Computed values

PBEsol gives PtGe3Ni2Si3 in Amm2 a calculated band gap E_g of 0.00 eV.